Calculated properties

Calculations on a shorted capacitor of polar (Pca21) Hf0.5Zr0.5O2 (111) between Pt(111) electrodes (6 cation planes thick, ordered alloy, fcc Pt strained to fit the film, abrupt single-domain model, polarization counted from cubic fluorite, with 1/2 O added for each outermost cation at its top interface, polarized away from the top interface) with PBEsol on r2SCAN+rVV10 geometries (remark: the same calculation in HSE06 missed its lab check; an electrode reconstructed) yield an electron barrier (interface that the polarization points away from) of 2.81 eV, an electron barrier (interface that the polarization points toward) of 2.12 eV, a hole barrier (interface that the polarization points away from) of 1.19 eV and a hole barrier (interface that the polarization points toward) of 1.87 eV.